First-principles data

Formula, Symmetry, Case, Theory, Result
MoNbS₄, P6̄m2, -, PW91, N(E) within ~0.4 eV of E_F 0.363 states/eV per atom
SnTiSr₂O₆, I4/m, "gallium at the tin position, on 1 of 4 sublattice sites", PBE, calculated largest energy gap near the Fermi level 2.808 eV; calculated HOMO-LUMO gap 0.000 eV
C54 titanium digermanide, Fddd, "(100) slab, film thickness 6.3 Å", MS2, work function φ 4.08 eV
L12 AuCu3, Pm-3m, "neutral Au-on-Cu antisite, 32-atom cell", r2SCAN, N(E) within ~0.4 eV of E_F 0.274 states/eV per atom